First-principles data

Fe1 O3 Pb1 in #148
functional: TASK
calculated bandgap: 0.00 eV

rhombohedral BaBiO₃, (101̄0) surface plane, 7.1 Å thick
functional: HSE
calculated bandgap: 2.00 eV